Crystal & System & Method & Remark & Principal ¹⁷⁷Hf hyperfine value (smallest in size) [MHz] & Principal ¹⁷⁷Hf hyperfine value (middle in size) [MHz] & Principal ¹⁷⁷Hf hyperfine value (largest in size) [MHz] \\
\hline
monoclinic HfO2 & point defect Te_O, charge -1, spin 1/2, on the O site with 3 Hf at a mean 2.08 Å, about C1 symmetry, nucleus: Hf with 7 O at 2.05 to 2.28 Å, 5.45 Å from the atom with the most spin & HSE & hardly checked against measurements for such a metal; the orbital term is left out, and may be large; the isotropic part lacks core polarization & 8.22 & 8.81 & 9.08 \\